1. Ag7Sn (space group Fm-3m), +1.5% biaxial strain in the (111) plane: HSE12s mean atomic volume 18.8 Å³ per atom
2. Pb2NiF6 (space group P-3), on the lattice of Sn2NiF6: rVV10 net magnetization 0.22 μB/atom
3. In2B2AsP3 (space group Pm, No. 6): B3PW91 theoretical minimum direct band gap 1.219 eV
4. cesium tetrachlorozincate (space group I4/mmm, No. 139): PET-OMat-S (machine-learned potential) (remark: without LO-TO splitting) ω_max(Γ) 226 1/cm